{"formula": "orthorhombic InAl2As3", "sg": "Cmc2_1, no. 36", "case": "V_Al^{0}, 36-site supercell", "xc": "r2SCAN+D3(BJ)-ATM", "remark": "doubtful: the moment doesn't fit the electron count, so bands are partly filled on this k-mesh", "total spin magnetic moment of the cell [μB]": 1.222, "maximum atom-resolved spin moment [μB]": 0.341}
{"formula": "monoclinic Ba2V3O9", "sg": "P2_1, no. 4", "case": "Bi_V (site 3 of 3), 1 out of 6", "xc": "DFT-LDA", "total spin magnetic moment of the cell [μB]": 0.000, "maximum atom-resolved spin moment [μB]": 0.000}